First-principles data

With DFT-r2SCAN, we obtain for Cs8Hf4AsF21 (Pm) a calculated density of 5.15 g/cc, an E_hull (compound itself excluded from the hull) of 32 meV/atom and a crystal binding energy relative to isolated atoms of 5.01 eV per atom.
Calculations on cesium hydroxide (Cmc2_1) with r2SCAN+rVV10 yield a calculated density of 4.66 g/cc, an E_hull (compound itself excluded from the hull) of -172 meV/atom and a crystal binding energy relative to isolated atoms of 3.45 eV per atom.